Computed values

Crystal & System & Method & Remark & N 1s binding energy (referenced to the vacuum level of the adsorbate-free surface, calibrated to one measured line) [eV] \\
\hline
F–Si(100)(2×1) with one Si–F bond per dimer atom & N atom (in C9H17N2Zr; bonded to 2 C and Zr; one of 2 alike) of reacted ZrCp(NMe2)3 (split into C9H17FN2Zr (with F from the slab, on F) and C2H6N (on Si)), coverage 0.85 per nm² & r2SCAN ΔSCF on r2SCAN+rVV10 geometries & its lab check passed, but had no case like this; other products may be lower & 403.19 \\